Calculated properties

Task: estimate the r²SCAN result for InBP2 [P3m1].
Answer: N(E) within ~0.4 eV of EF 0.074 states/eV per atom

Task: estimate the PBEsol result for a Ta-for-Hf substitution (Ta_Hf) (site 2 of 3) in hexagonal ZrHf5 [P-6m2, no. 187] (1 in 20).
Answer: N(E) within ~0.4 eV of EF 0.966 states/eV per atom

Q: What does PBEsol give for an Au-for-Li substitution (Au_Li) in rhombohedral PtMg2Li [R-3m, no. 166] (under +2% of biaxial strain in the (111) plane, 1 in 8)?
A: The N(E) within ~0.4 eV of EF is 0.346 states/eV per atom.

Q: What does WC give for an Al-for-Li substitution (Al_Li) (site 6 of 6) in trigonal Tl5CdLi6 [P3m1, no. 156] (16.7% Al)?
A: The N(E) within ~0.4 eV of EF is 0.334 states/eV per atom.

Task: estimate the PBE result for a W-for-vanadium substitution (W_V) in tetragonal TaVC2 [P4/mmm, no. 123] (25% W).
Answer: N(E) within ~0.4 eV of EF 0.494 states/eV per atom

Task: estimate the SCAN result for PtZn [C2/m].
Answer: N(E) within ~0.4 eV of EF 0.218 states/eV per atom

Task: estimate the LDA result for a neutral Al vacancy (site 1 of 3) in D023 ZrAl3 [I4/mmm] (40-atom cell).
Answer: N(E) within ~0.4 eV of EF 0.328 states/eV per atom

Task: estimate the PBEsol result for tetragonal Al2CuPt [P4/mmm, no. 123].
Answer: N(E) within ~0.4 eV of EF 0.256 states/eV per atom

Task: estimate the PBEsol result for orthorhombic platinum monosilicide (010) (5.4 Å film).
Answer: N(E) within ~0.4 eV of EF 0.426 states/eV per atom

Q: What does PBE give for a Ni-for-Co substitution (Ni_Co) in orthorhombic PdCo2 [Immm, no. 71] (25% Ni)?
A: The N(E) within ~0.4 eV of EF is 1.028 states/eV per atom, the spin polarization near the Fermi level is -67.35 %, the total magnetic moment per cell is 6.688 μB and the largest local magnetic moment (spin contribution) is 1.891 μB.

Q: What does PBE+D2 give for a neutral H interstitial defect (H_i) in hexagonal Ru2B3 [P63/mmc, no. 194] (40-atom cell)?
A: The N(E) within ~0.4 eV of EF is 0.225 states/eV per atom.

Task: estimate the PBEsol result for a neutral Zr-on-Cu antisite defect (Zr_Cu) in tetragonal CuZrSi2 [P4/nmm, no. 129] (32-atom cell).
Answer: N(E) within ~0.4 eV of EF 0.351 states/eV per atom